[r2SCAN+SOC] hexagonal Ti₂CSb (101̄0) (P6₃/mmc), slab thickness = 11.1 Å: work function = 3.37 eV
[HSE06] tetragonal Li₂AgAsS₄ (100) (I4̄2m), slab thickness = 13.9 Å: calculated bandgap energy = 2.17 eV
[LDA] MgScPtAu (F-43m), Cd substituting for Au, 1 in 16: DOS near EF (about ±0.4 eV) = 0.507 states/eV per atom
[r²SCAN] tetragonal MgScHfFe (110) (P4mm), slab thickness = 10.8 Å: work function = 3.76 eV
[r²SCAN] tetragonal In₈N₃As₅ (I4̄m2): lattice constant a = 8.057 Å, c-axis length = 11.36 Å
[DD-r2SCANH] anti-Ruddlesden–Popper Ca4As2O (I4/mmm): calculated bandgap energy = 2.19 eV
[HSE06] monoclinic AuZn₅ (010) (P2₁/m), slab thickness = 16.0 Å: DOS near EF (about ±0.2 eV) = 0.251 states/eV per atom
[SevenNet-l3i5 (machine-learned potential)] rhombohedral Ti₂VMoC₄ (R3m), Mn_V defect, sublattice concentration 1/4: ΔE_sub = 1.45 eV
[r2SCAN+rVV10] tetragonal MoNi₂Si₂ (P4/mbm), V_Si⁰ defect, supercell size: 30 atoms, reference: pure elements: formation energy = 2.44 eV
[r2SCAN+rVV10] monoclinic CoTeI (P2₁/m), nanosheet, 2-layer: cleavage energy Ecl = 0.29 J/m2
[r2SCAN+SOC] monoclinic La₄InCl₅ (C2/m), V_La⁰ defect (next to 4 Cl and 2 In), periodic cell with 30 atoms: DOS near EF (about ±0.4 eV) = 0.435 states/eV per atom
[vdW-DF-C09] monoclinic NbV₂Ga₂ (001) (C2/m), slab thickness = 9.7 Å: DOS near EF (about ±0.2 eV) = 0.899 states/eV per atom, spin polarisation near the Fermi level = 25.51 %, maximum local spin moment = 2.341 Bohr magnetons
[PBEsol] MgLaRu (P-62m), (10-10) surface, 6.3 Å film: specific surface energy = 0.98 J/m2
[SG4] tetragonal Hf₂Ir (100) (I4/mmm), slab thickness = 6.5 Å: work function = 3.58 eV
[LDA] Mg5Zn4Al4 (I4/m): DOS near EF (about ±0.4 eV) = 0.366 states/eV per atom
[PET-OMAD-S (machine-learned potential)] orthorhombic ordered Rb₀.₆Li₀.₄I (010) (Immm), slab thickness = 9.1 Å (remark: doubtful: the cells may differ in a second way, such as a distortion that only some of them made, so their differences needn't come from the stated change): specific surface energy = 0.11 J/m2
[r²SCAN] Sr2CaCu2 (P4/mbm), neutral Ca vacancy, 30-atom cell: average outward displacement of the defect's nearest neighbors = 0.199 Å, maximum displacement of a host atom from its unrelaxed position = 0.212 Å
[r²SCAN] InAl6P4As3 (R3m), S substituting for P (site 3 of 4), 1 in 12 (remark: doubtful): net spin magnetisation per cell = 0.467 Bohr magnetons, maximum local spin moment = 0.021 Bohr magnetons
[HSE06] tetragonal AgGaSn₂ (P4/mmm): B0 = 58 GPa
[HSE06] Heusler TiFe2Sn (Fm-3m) (remark: doubtful: two programs disagree under PBEsol): index of refraction n for 589 nm light = 5.025, extinction coefficient at 589 nm = 0.282, extinction coefficient at 193 nm = 1.951
[HSE06] rhombohedral sodium hexafluorogallate (R3̄), Ge_Ga defect, sublattice concentration 1/4 (remark: doubtful: it includes the strain energy of another functional's geometry): ΔE_sub = 3.21 eV
[AM05] monoclinic WCr₅ (110) (C2/m), slab thickness = 11.0 Å: work function = 3.74 eV
[r²SCAN] cubic IrPd₇ (Fm3̄m), V_Ir⁰ defect, periodic cell with 32 atoms: DOS near EF (about ±0.4 eV) = 1.635 states/eV per atom
[r2SCAN+D3(BJ)] monoclinic Hg₂MnTcF₁₂ (C2/m): formation energy = -2.18 eV per atom